Simulation summary

## neutral F atom interacting with a neutral Ti atom in vacuum, lowest unrestricted SCF solution located
scalar-relativistic r2SCAN results
net number of unpaired spins (0.125 Å apart): 1
net number of unpaired spins (0.15 Å apart): 1
net number of unpaired spins (0.2 Å apart): 1
net number of unpaired spins (0.25 Å apart): 1
net number of unpaired spins (0.3 Å apart): 1
net number of unpaired spins (0.35 Å apart): 1